First-principles data

r2SCAN run on V2O3(SeO4)2 (space group C2/c, monoclinic) finished: high-frequency edge of the phonon DOS = 1100 cm-1, highest LO phonon frequency at Γ = 1100 cm-1, phonon band center = 426 cm-1, T_D derived from the average phonon frequency = 818 K, maximum phonon gap = 136 cm-1, zero-point energy = 79.3 meV per atom
HSE06 run on AgCoPO4 (space group P-1, triclinic) finished: ε_inf = 3.42, index of refraction = 1.85, optical birefringence = 0.022, reflectivity below the band gap = 0.089, electronic polarizability volume = 8.73 Å³ per formula unit
r2SCAN run on RuSiP3O11 (space group R-3c, rhombohedral) finished: heat of formation = -2.21 eV atom⁻¹
r2SCAN run on ordered Cr3Ga0.5Al0.5 (space group Pm-3, cubic) finished: Cr root mean square displacement (1D RMSD) at 298 K = 0.076 Å, Ga root mean square displacement (1D RMSD) at 298 K = 0.075 Å, Al root mean square displacement (1D RMSD) at 298 K = 0.075 Å
r2SCAN run on spinel tricobalt tetraselenide, T/K = 300 finished: 50% quantile of the κ_L-weighted phonon frequency distribution for a 100 nm grain size = 78 cm-1, 90% quantile of the κ_L-weighted phonon frequency distribution for a 100 nm grain size = 172 cm-1
r2SCAN run on Ir6Sn5B2 (space group P-62m) finished: vib. free energy (50 K) = 35 meV per atom, vib. free energy (100 K) = 31 meV per atom, vib. free energy (200 K) = 11 meV per atom, vib. free energy (298 K) = -19 meV per atom, vib. free energy (600 K) = -153 meV per atom, vib. free energy (1000 K) = -389 meV per atom
r2SCAN+U run on MgMo2O4 (space group Fd-3m, cubic) finished: average second-order on-site IFC of Mg atoms = 179 N/m, average second-order on-site IFC of Mo atoms = 359 N/m, average second-order on-site IFC of O atoms = 209 N/m
r2SCAN run on Rh2Al5 (space group P6_3/mmc, hexagonal), T/K = 600 (remark: metallic, and in good metals electrons carry most of the heat; by r2SCAN, their part is 32 W/(m K) at 300 K; the lattice part leaves out scattering by electrons, so may be too high) finished: phonon thermal conductivity = 2.6 W m⁻¹ K⁻¹, isotopically pure κ_ph = 2.6 W m⁻¹ K⁻¹, κ_ph with boundary scattering for 100 nm grains = 2.1 W m⁻¹ K⁻¹, phonon thermal diffusivity = 1.0 mm²/s, C_V = 2.65 MJ/(m³ K), C_v-weighted anharmonic phonon linewidth as % of frequency = 3.1